| crystal | space group | case | method | computed electronic band gap [eV] |
|---|---|---|---|---|
| Ge$_5$Si$_8$C | R3m, rhombohedral | biaxially strained by -1% in the (0001) plane | GFN1-xTB (tight binding) | 0.00 |